Computed values

At the r2SCAN level, I1 K2 Ni1 O6 (C2/m) shows a quadrupole coupling size (Ni) of 25.2 MHz, a highest NQR line (Ni) of 12.8 MHz, a field gradient Vzz (I) of -10.3 ×10²¹ V/m², a field gradient's asymmetry (I) of 0.04, a quadrupole coupling size (I) of 172 MHz and a highest NQR line (I) of 51.4 MHz.

At the r2SCAN level, F1 O5 Se1 Sr1 V1 (Pbca) shows a quadrupole coupling size (V) of 7.93 MHz, a highest NQR line (V) of 1.64 MHz, a field gradient Vzz (Se) of -37.7 ×10²¹ V/m², a field gradient's asymmetry (Se) of 0.32, a field gradient Vzz (F) of 5.28 ×10²¹ V/m² and a field gradient's asymmetry (F) of 0.21.

According to r2SCAN, F6 Ge1 K1 Na1 (Pnma) has a quadrupole coupling size (Na) of 1.95 MHz, a highest NQR line (Na) of 1.04 MHz, a field gradient Vzz (Ge) of 1.38 ×10²¹ V/m², a field gradient's asymmetry (Ge) of 0.81, a quadrupole coupling size (Ge) of 6.54 MHz and a highest NQR line (Ge) of 1.03 MHz.

At the r2SCAN level, Ba1 Si1 Sr1 (P4/nmm) shows a quadrupole coupling size (Sr) of 0.400 MHz, a highest NQR line (Sr) of 0.067 MHz, a field gradient Vzz (Si) of 0.078 ×10²¹ V/m² and a field gradient's asymmetry (Si) of 0.00.